First-principles data

Within hybrid DFT (HSE06), Si_Hf-Si_Hf in monoclinic HfO2 (P2_1/c, #14) (charge -1, spin 1/2, about C1 symmetry, nucleus: O with 1 Si at 1.67 Å and 2 Hf at 2.12 to 2.19 Å, 1.67 Å from the atom with the most spin) (remark: this charge is never the stable one) is found to have a ¹⁷O isotropic hyperfine coupling constant of -52.5 MHz, a ¹⁷O anisotropic hfi parameter (A∥ − a)/2 of -7.64 MHz, a ¹⁷O quadrupolar coupling constant CQ of -3.51 MHz, an asymmetry parameter η of 0.57, a spin-up minus spin-down electron count in the atom's Voronoi cell of 0.046 electrons and a PAW-sphere s spin population of the atom of 0.006 electrons.
Within r2SCAN on HSE06 geometries, an Y_Sn center in rutile O2Sn (P4_2/mnm, #136) (charge +1, spin 1, about C2v symmetry, nucleus: O with 2 Sn at 2.16 Å and 1 Y at 2.40 Å, with the most spin, mean of 2 alike) (remark: in a test radical the isotropic part was over 25% off the all-electron value) is found to have a ¹⁷O isotropic hyperfine coupling constant of -43.8 MHz and a ¹⁷O anisotropic hfi parameter (A∥ − a)/2 of -55.0 MHz.